First-principles data

ωB97M-V//ωB97X-D3(BJ) gives the gas-phase dissociative electron attachment e⁻ + TiCpCl2 → TiCpCl⁻ + Cl (remark: not checked against measurements; a ground state's spin is unsure) a thermochemical threshold Eth(0 K) of 3.89 eV.
ωB97M-V//ωB97X-D3(BJ) predicts that the gas-phase dissociative electron attachment e⁻ + GeH3(NiPr2) → GeH2(NiPr2) + H⁻ (remark: not checked against measurements) has a thermochemical threshold Eth(0 K) of 2.55 eV.
B2GP-PLYP-D3(BJ)//ωB97X-D3(BJ) predicts that the GeI + Cl⁺ + 2e⁻ channel in the electron ionization of gas-phase GeClI (remark: not checked against measurements) has a thermochemical threshold Eth(0 K) of 16.80 eV.
CCSD(T)//ωB97X-D3(BJ) gives the gas-phase dissociative ionization e⁻ + GeH3(vinyl) → GeH3⁺ + C2H3 + 2 e⁻ (remark: not checked against measurements) a thermochemical threshold Eth(0 K) of 11.63 eV.
r²SCAN-D4//ωB97X-D3(BJ) predicts that dissociative ionization of gas-phase RhF(NH2) by electron impact to give Rh(NH2)⁺ + F + 2e⁻ (remark: not checked against measurements; a ground state's spin is unsure) has a thermochemical threshold Eth(0 K) of 11.84 eV.
r²SCAN-D4//ωB97X-D3(BJ) gives electron-impact dissociative attachment of MoCl5(OH) gas forming MoCl4(OH) and Cl⁻ (remark: not checked against measurements) a thermochemical threshold Eth(0 K) of -1.93 eV.
ωB97M-V//ωB97X-D3(BJ) gives the gas-phase dissociative electron attachment e⁻ + Ir(OAc)3 → Ir(OAc)2⁻ + OAc (remark: not checked against measurements) a thermochemical threshold Eth(0 K) of 2.29 eV.
CCSD(T)//ωB97X-D3(BJ) predicts that the gas-phase dissociative electron attachment e⁻ + MoCl(OH) → Mo(OH)⁻ + Cl (remark: not checked against measurements) has a thermochemical threshold Eth(0 K) of 3.43 eV.
B2GP-PLYP-D3(BJ)//ωB97X-D3(BJ) gives the gas-phase dissociative electron attachment e⁻ + BF3(NCMe) → BF3⁻ + MeCN (NCMe: acetonitrile) (remark: not checked against measurements) a thermochemical threshold Eth(0 K) of 0.89 eV.
ωB97M-V//ωB97X-D3(BJ) predicts that the gas-phase dissociative electron attachment e⁻ + TaO(NH2)3 → Ta(NH2)3⁻ + O (remark: not checked against measurements) has a thermochemical threshold Eth(0 K) of 8.40 eV.
PBE0-D3(BJ)//ωB97X-D3(BJ) predicts that the gas-phase dissociative electron attachment e⁻ + SbEtCl2 → SbCl2 + C2H5⁻ (remark: not checked against measurements) has a thermochemical threshold Eth(0 K) of 2.72 eV.
r²SCAN-D4//ωB97X-D3(BJ) predicts that the gas-phase dissociative ionization e⁻ + Mo(NtBu)Cl → MoCl⁺ + NtBu + 2 e⁻ (remark: not checked against measurements) has a thermochemical threshold Eth(0 K) of 12.87 eV.
r²SCAN-D4//ωB97X-D3(BJ) predicts that the gas-phase dissociative ionization e⁻ + TeCl(SMe) → TeCl + SMe⁺ + 2 e⁻ (remark: not checked against measurements) has a thermochemical threshold Eth(0 K) of 11.29 eV.
PBE0-D3(BJ)//ωB97X-D3(BJ) gives the gas-phase dissociative ionization e⁻ + Ru(allyl)Cl(CO)3 → RuCl(CO)3⁺ + allyl + 2 e⁻ (remark: not checked against measurements) a thermochemical threshold Eth(0 K) of 10.51 eV.
ωB97M-V//ωB97X-D3(BJ) gives the fragmentation of an isolated SiCl3(OH) molecule into SiCl3⁻ and OH upon electron attachment (remark: not checked against measurements) a thermochemical threshold Eth(0 K) of 2.53 eV.
PBE0-D3(BJ)//ωB97X-D3(BJ) gives the gas-phase dissociative ionization e⁻ + InMe(OH2) → In(OH2)⁺ + CH3 + 2 e⁻ (remark: not checked against measurements) a thermochemical threshold Eth(0 K) of 7.30 eV.
CCSD(T)//ωB97X-D3(BJ) gives the gas-phase dissociative ionization e⁻ + Rh(CO)(CNMe) → Rh(CO) + CNMe⁺ + 2 e⁻ (CNMe: methyl isocyanide) (remark: not checked against measurements) a thermochemical threshold Eth(0 K) of 13.11 eV.
B2GP-PLYP-D3(BJ)//ωB97X-D3(BJ) predicts that electron-impact dissociative attachment of NbF5(PH3) gas forming NbF4(PH3) and F⁻ (remark: not checked against measurements) has a thermochemical threshold Eth(0 K) of 1.99 eV.
B2GP-PLYP-D3(BJ)//ωB97X-D3(BJ) gives electron-impact dissociative attachment of IrO2F2 gas forming IrOF2 and O⁻ (remark: not checked against measurements; spin-contaminated) a thermochemical threshold Eth(0 K) of 1.74 eV.
r²SCAN-D4//ωB97X-D3(BJ) predicts that the NbBr3 + Br⁺ + 2e⁻ channel in the electron ionization of gas-phase NbBr4 (remark: not checked against measurements) has a thermochemical threshold Eth(0 K) of 15.46 eV.
ωB97M-V//ωB97X-D3(BJ) predicts that the gas-phase ion-pair formation e⁻ + Se(iPr) → Se⁻ + iPr⁺ + e⁻ (remark: not checked against measurements) has a thermochemical threshold Eth(0 K) of 7.79 eV.
ωB97M-V//ωB97X-D3(BJ) predicts that the gas-phase dissociative ionization e⁻ + PF4 → PF3 + F⁺ + 2 e⁻ (remark: not checked against measurements) has a thermochemical threshold Eth(0 K) of 19.73 eV.
r²SCAN-D4//ωB97X-D3(BJ) gives the dissociative (e,2e) ionization of gas-phase Zr(SH)4 to SH⁺ and neutral Zr(SH)3 (remark: not checked against measurements) a thermochemical threshold Eth(0 K) of 14.16 eV.
r²SCAN-D4//ωB97X-D3(BJ) gives the gas-phase dissociative electron attachment e⁻ + ZrCp(NMe2)2 → ZrCp(NMe2)⁻ + NMe2 (remark: not checked against measurements; a ground state's spin is unsure) a thermochemical threshold Eth(0 K) of 3.19 eV.
PBE0-D3(BJ)//ωB97X-D3(BJ) predicts that the gas-phase dissociative electron attachment e⁻ + Hf(OMe)4(NCMe) → Hf(OMe)3(NCMe)⁻ + OCH3 (NCMe: acetonitrile) (remark: not checked against measurements) has a thermochemical threshold Eth(0 K) of 3.46 eV.
r²SCAN-D4//ωB97X-D3(BJ) gives the gas-phase dissociative ionization e⁻ + Sb(vinyl)2 → Sb(vinyl) + C2H3⁺ + 2 e⁻ (remark: not checked against measurements) a thermochemical threshold Eth(0 K) of 11.32 eV.
PBE0-D3(BJ)//ωB97X-D3(BJ) gives the SiH3 + Cl⁺ + 2e⁻ channel in the electron ionization of gas-phase SiH3Cl (remark: not checked against measurements) a thermochemical threshold Eth(0 K) of 17.51 eV.
B2GP-PLYP-D3(BJ)//ωB97X-D3(BJ) predicts that the SeH + H⁺ + 2e⁻ channel in the electron ionization of gas-phase H2Se (remark: not checked against measurements) has a thermochemical threshold Eth(0 K) of 16.78 eV.
r²SCAN-D4//ωB97X-D3(BJ) gives the gas-phase dissociative ionization e⁻ + Ti(CH2SiMe3)Cl3 → TiCl3⁺ + CH2SiMe3 + 2 e⁻ (remark: not checked against measurements) a thermochemical threshold Eth(0 K) of 11.13 eV.
PBE0-D3(BJ)//ωB97X-D3(BJ) gives ion-pair production in the gas phase (e + NiClBr → NiCl⁺ + Br⁻ + e) (remark: not checked against measurements) a thermochemical threshold Eth(0 K) of 9.16 eV.
r²SCAN-D4//ωB97X-D3(BJ) gives the gas-phase dissociative electron attachment e⁻ + Hnacnac → CH3NC(CH3)CHC(CH3)NH⁻ + CH3 (parent molecule: N,N'-dimethyl-2,4-pentanediimine (enamine)) (remark: not checked against measurements) a thermochemical threshold Eth(0 K) of 1.06 eV.
PBE0-D3(BJ)//ωB97X-D3(BJ) predicts that the gas-phase dissociative electron attachment e⁻ + RhMe(CO)2 → Rh(CO)2⁻ + CH3 (remark: not checked against measurements) has a thermochemical threshold Eth(0 K) of 0.20 eV.